We ran B2GP-PLYP-D3(BJ)//ωB97X-D3(BJ) on the gas-phase dissociative electron attachment e⁻ + SiCl(NMe2)3 → Si(NMe2)3 + Cl⁻ (remark: not checked against measurements) and found that its thermochemical threshold energy at 0 K is 1.55 eV.